Computed values

| Crystal | Symmetry | System | Functional | Remark | Result |
|---|---|---|---|---|---|
| quartz (SiO$_2$) | P3$_2$21, trigonal | H-F pair ($\mathrm{H_{i}}$–$\mathrm{F_{O}}$), overall spin moment 1 μB when the defect charge is +1, 0 μB when it is 0 | HSE06 hybrid DFT | one charge is never the lowest (negative U); one vibration describes it poorly; such values missed their lab check | effective phonon energy (charge +1, along the +1/0 configuration coordinate) 46 meV; Huang Rhys factor (charge 0, from the geometry of charge +1) 81; effective phonon energy (charge 0, along the +1/0 configuration coordinate) 47 meV; emission width at 0 K (electron capture at charge +1) 0.67 eV |
| monoclinic ZrO2 | P21/c | Sr on Zr's site, net spin 2 μB at charge +2 and 1 μB at charge +1, in a metastable form at charge +1 | DD-r2SCAN | the same atoms are lower as another defect; such values missed their lab check | effective phonon energy (charge +2, along the +2/+1 configuration coordinate) 34 meV; relaxation energy (charge +1, from the geometry of charge +2) 1.42 eV; Huang Rhys factor (charge +1, from the geometry of charge +2) 35; effective phonon energy (charge +1, along the +2/+1 configuration coordinate) 36 meV; emission width at 0 K (electron capture at charge +2) 0.60 eV |
| bixbyite In$_2$O$_3$ | Ia-3, cubic | N in an interstitial position ($\mathrm{N_{i}}$), spin-polarized, total moment 1 μB at charge state +4 and 0 μB at charge state +3, not the lowest-energy structure but a metastable one at charge state +3 | r2SCAN meta-GGA | the same atoms are lower as another defect; one charge would lose its carrier to a band; such values missed their lab check | effective phonon energy (charge +4, along the +4/+3 configuration coordinate) 30 meV; relaxation energy (charge +3, from the geometry of charge +4) 1.54 eV; Huang Rhys factor (charge +3, from the geometry of charge +4) 37; effective phonon energy (charge +3, along the +4/+3 configuration coordinate) 38 meV |
| cassiterite (SnO$_2$) | - | Ca on the Sn site ($\mathrm{Ca_{Sn}}$), overall spin moment 2 μB when the defect charge is 0, 1 μB when it is -1 | HSE06 hybrid DFT | such values missed their lab check | effective phonon energy (charge 0, along the 0/-1 configuration coordinate) 27 meV; relaxation energy (charge -1, from the geometry of charge 0) 1.24 eV; Huang Rhys factor (charge -1, from the geometry of charge 0) 34; effective phonon energy (charge -1, along the 0/-1 configuration coordinate) 31 meV |
| InGaZnO4 | P2/m | Mg on Zn's site next to interstitial F, with its cations ordered, net spin 2 μB at charge +1 and 1 μB at charge 0, in a metastable form at charge 0 | HSE06 hybrid DFT | the same atoms are lower as another defect; the spin is unsure; such values missed their lab check | effective phonon energy (charge +1, along the +1/0 configuration coordinate) 24 meV; relaxation energy (charge 0, from the geometry of charge +1) 1.44 eV; Huang Rhys factor (charge 0, from the geometry of charge +1) 44; effective phonon energy (charge 0, along the +1/0 configuration coordinate) 29 meV |